According to PBE0-D3(BJ)//ωB97X-D3(BJ), the gas-phase dissociative electron attachment e⁻ + SnHEt3 → SnHEt2 + C2H5⁻ (remark: not checked against measurements) has a 0 K thermochemical limit for the reaction of 3.02 eV. According to r2SCAN, the nitrogen–magnesium complex (NO–MgHf) in m-HfO$_{2}$ (charge +2, at a 3-fold site of O, C1 symmetry, local vibrational mode: the highest of 2, mainly a stretch of O-N) has a fractional contribution of the defect's nitrogen atom to the kinetic energy of the mode of 0.53, a normalized kinetic energy distribution (KED) weight in the mode for a neighboring O atom 1.32 Å away from the defect's N of 0.39 and a normalized kinetic energy distribution (KED) weight in the mode for a neighboring O atom 1.38 Å away from the defect's N of 0.08. At the r2SCAN level, interstitial B at the metastable form of the coincidence interface of Al-terminated θ-CuAl2(001) with Ta-terminated WC-type TaN(0001) (solute coverage 1 atom per 1.08 nm², 3:15 coincidence cell, 15° rotation, TaN strained 0.1% and -3.7%) (remark: not checked against measurements; an idealized interface, with no sites tried inside the TaN; the clean interface may be only metastable; the fracture surfaces are metastable; the host has moments that may be an artifact; the conductor would break within itself first) shows an E$_{FS}$^seg, bulk CuAl$_{2}$ interstitial site to CuAl$_{2}$ fracture surface (negative if bound) of -0.66 eV. According to PBEsol, pseudomorphic W on clean cubic TaN(100) (remark: the same calculation in r2SCAN+rVV10 missed its lab check on wetting; a layer relaxed to another structure in this method; includes a change of the substrate itself; a soft, vacancy-free slab, unlike the real crystal; the slab's layers can slide, which moves energies by 0.2 eV) has a per-atom energy of added monolayer 3 with the unstrained bulk metal as zero of 0.10 eV. At the r²SCAN ΔSCF on r²SCAN+rVV10 geometries level, an F atom (bonded to B, and to Ti of the surface; one of 2 alike) of intact adsorbed BF3 on clean TiN(100) (adsorption density 0.86 nm⁻²) (remark: its lab check passed, but had no case like this) shows a F 1s BE (vs. E$_{F}$, one-point calibration to experiment) of 687.01 eV. At the RPBE on rescaled rev-vdW-DF2 geometries level, the Ti_Ir defect 2.2 Å below the Ir(111) surface (remark: the same calculation in rev-vdW-DF2 missed its lab check on pure metals) shows an E$_{f}$(Ti_Ir) with respect to solid Ti and Ir of -3.24 eV and a segregation energy relative to the equivalent site 4.4 Å below the surface (negative if this site is favored) of -0.64 eV. At the LAK on r²SCAN geometries level, an O atom (bonded to 1 In, 1 Ga and 1 Zn; 3.29 Å from the defect) at an O vacancy holding two H (charge +2; as one H on metal and a hydroxyl; the missing O was bonded to 4 In; nearest metals In at 2.0 Å, In at 2.2 Å, In at 2.3 Å, In at 2.5 Å and Ga at 3.5 Å) in amorphous 3:1:2 indium-gallium-zinc oxide (remark: such values missed their lab check; a learned potential made the glass; includes a lasting rearrangement of the glass) shows a C_Q(¹⁷O) of 4.60 MHz. At the PBEsol + Boltzmann transport with a constant mean free path level, TaRuTe$_{4}$ (tantalum ruthenium telluride) (Pmn2$_{1}$) (crystal structure from r²SCAN, cell edges a, b, c in order of increasing length) (remark: the same calculation in r2SCAN missed its lab check; without dispersion, so weakly bound layers or chains may lie too far apart; so anisotropic that a polycrystal's value can lie far from the mean) shows an apparent charge-carrier density from the modulus of the mean Hall constant at 295 K of 0.344 ×10²² cm⁻³ and a Hall mobility μ$_{H}$ at 295 K per nanometer of mean free path of 3.51 cm² V⁻¹ s⁻¹. According to RPBE on rescaled r²SCAN geometries, an extra O atom in amorphous TiSi (mean over cells, without zero-point energy) (remark: not checked against measurements; a site's energy may be too low, if the glass itself settled; a most stable site has a host atom moved to another place, and a lower one may have been missed; for H in metallic glasses such barriers are mostly above the measured ones; a learned potential made the glass) has an activation barrier for diffusion of 1.83 eV. At the RPBE level, adsorbed atomic fluorine on (0001)-oriented Ru bearing a complete hydrogen adlayer in fcc hollows (0.99/nm² coverage) (remark: at best metastable, as a reacted form is lower in r2SCAN+rVV10) shows a shortest F_ads–Ru_surf bond distance of 2.04 Å. According to r2SCAN, polar orthorhombic (Pca21) ZrO2 with Al on 12.5% of the cation sites and compensating vacancies on 3.12% of the O sites, with the dopants filling adjacent cation planes in turn, normal to the polar phase's b axis (stress-free, Zr28Al4O62 cell, single domain, axis 1 the long one and 3 along the polarization as counted from fluorite) (remark: not checked against measurements; the polar phase is strongly distorted) has an elastic stiffness coefficient c11 (Voigt notation) of 277 GPa, an elastic stiffness coefficient c22 (Voigt notation) of 387 GPa, an elastic stiffness coefficient c33 (Voigt notation) of 394 GPa, an elastic stiffness coefficient c23 (Voigt notation) of 127 GPa, an elastic stiffness coefficient c13 (Voigt notation) of 92 GPa and an elastic stiffness coefficient c12 (Voigt notation) of 106 GPa. According to r2SCAN, the hydrogen–gallium complex (H$_\text{i}$–Ga$_\text{Al}$) in AlN (aluminum nitride) (charge -1, atom: Al with 1 H at 1.75 Å and 4 N at 1.91 to 1.98 Å, 1.7 Å from the defect) has a net Bader charge on Al in the ground state of 2.42 e and a shift in the QTAIM atomic charge of Al from its value in the defect-free crystal of 0.01 e. According to ωB97M-V//ωB97X-D3(BJ), the gas-phase dissociative ionization e⁻ + SnMe3(CF3) → SnMe2(CF3) + CH3⁺ + 2 e⁻ (remark: not checked against measurements) has a 0 K thermochemical limit for the reaction of 12.75 eV. At the ωB97M-V//ωB97X-D3(BJ) level, the gas-phase electron-impact dissociative ionization e + CH$_{2}$ClI → CH$_{2}$I⁺ + Cl + 2e shows a 0 K thermochemical limit for the reaction of 11.74 eV. At the RPBE at r²SCAN's lattice level, Sc on Si's site next to interstitial C in 4H-SiC (P63mc) (4H polytype, charge -2, Cs symmetry, local vibrational mode: the 3rd highest of 3, in a phonon gap) (remark: its lab check passed, but had no case like this) shows a harmonic frequency ω of 650 cm^-1. At the PBEsol ΔSCF on r²SCAN geometries level, an oxygen vacancy (VO) in anatase TiO$_{2}$ (charge +2, atom: O with 2 Ti at 1.80 Å, part of the defect) (remark: such values missed their lab check) shows an O 1s XPS chemical shift relative to the defect-free host of 0.30 eV.